Computed values

| compound | space group | case | theory | remark | mean electron effective mass [m_e] |
|---|---|---|---|---|---|
| Pb₂GeI₆ | R3̄m | - | HSE | - | 0.41 |
| C₆H₁₆Al₂Cl₄N₂ | P1̄ | P = 0.5 GPa | rVV10 | - | 1.00 |
| Cd₂BaRb₂S₄ | C2/m | - | HSE | - | 0.30 |
| FeBi₂ScO₆ | R3̄ | - | vdW-DF-C09 | doubtful | 2.59 |
| CO₂ (carbon dioxide) | R3̄c | P = 2 GPa | HSE06+D3 | - | 0.70 |
| Ba4AsTe2I | I4/mmm | on the lattice of Ba4SbTe2I | r²SCAN | - | 0.38 |
| C2H12N12O4 | C2/c | at 3 GPa | r2SCAN+D3(BJ) | doubtful: two programs disagree under rVV10 | 7.46 |
| SnLi₂GeTe₄ | Cm | - | SCAN+rVV10 | - | 0.42 |
| HgCdS₂ | Pna2₁ | (001) in-plane biaxial strain of -1.5% | GGA-PBEsol | doubtful: the gap is so narrow that the bands may be inverted | 0.04 |
| Nb₆Ti₇Li₂O₃₀ | P3 | ε = -4.5% along [11̄00], all other strain components zero | LAK | doubtful | 2.98 |
| CaPbF6 | R-3 | - | r2SCAN+D3(BJ) | - | 0.67 |
| GaCsTe₂ | Ama2 | +1.5% shear, axes [100] and [001] | HLE17 | - | 1.15 |
| 1T-platinum disulphide | - | - | optB86b-vdW | - | 0.30 |
| C6H8N2O2 | P21/c | - | rVV10 | - | 2.50 |
| CH₄N₂O | Pnma | - | OFR2 | - | 0.96 |
| Al₄BAs₅ | I4̄m2 | with the lattice vectors of Al₄BP₅ | GGA-PBEsol | - | 0.31 |
| HgZnMg₂SSe₃ | Pm | P = 2 GPa | HSE | - | 0.15 |
| CaSiF6 | R-3 | - | HSE | - | 0.61 |
| SrGaSiH | P3m1 | - | GGA-PBEsol | doubtful: the gap is so narrow that the bands may be inverted | 0.29 |
| CBr₄ (tetrabromomethane) | I4̄2m | - | DFT-LDA | - | 0.92 |
| Ba₂NaRbP₂ | P4̄m2 | - | GGA-PBEsol | - | 0.27 |
| InY₃Te₆ | R3m | - | r2SCAN+D3(BJ) | - | 0.41 |
| CaSb₂O₄ | I4/mmm | with the lattice vectors of CaIn₂O₄ | GGA-PBEsol | - | 0.33 |
| Au₂RbCsSSe | Amm2 | - | GGA-PBEsol | - | 0.25 |